Formula  Symmetry  Functional  States at the Fermi level [per eV per atom]
ordered PdIn0.2Al0.8  P4/mmm, #123  DFT (r2SCAN)  0.29
AgMg3Zn  Cmcm, #63  DFT (r2SCAN)  0.30
La2PdPt2Sn3Yb  Amm2, #38  DFT (r2SCAN)  0.69
In5IrY3  P-62m, #189  DFT (r2SCAN)  0.33